amorphous SiO2 surface with an OH density of 4.1 nm⁻², reaction Ru(tmm)(CO)3 → Ru(tmm)(CO)2* + CO (Ru(tmm)(CO)3 = tricarbonyl(trimethylenemethane)ruthenium) at a full inhibitor layer of trimethoxy(phenyl)silane (bound by SiPh(OMe)3 + H* → SiC8H11O2* + CH4O; 2.1 per nm²), less one molecule per cell,, A = 1.45 nm², P = 10 Pa | transition-state theory on r2SCAN+rVV10 (remark: not checked against measurements; an unconfirmed saddle; one patch of a glass that a learned potential made; the reference layer relaxed to a lower form; the slab has a lower form; with estimated vibrations) | log10 of the net rate per site in s⁻¹ at 150 °C, ignoring competing reactions -14.6 | log10 of the net rate per site in s⁻¹ at 250 °C, ignoring competing reactions -12.1 | log10 of the net rate per site in s⁻¹ at 350 °C, ignoring competing reactions -10.4